Simulation summary

When Be substituting for Al (site 2 of 5) in Al2PAs (P-3m1) (1 in 24) is calculated with DFT (PBE), the electronic density of states near the Fermi level (within about 0.4 eV) is 0.223 states/eV per atom.
We ran rVV10 on Mo3S3Te5V (Pm) and found that its electronic density of states near the Fermi level (within about 0.4 eV) is 0.488 states/eV per atom and its ΔE_mix vs. Pm VMo3Te8 and Pm VMo3S8 is 11.11 meV atom⁻¹.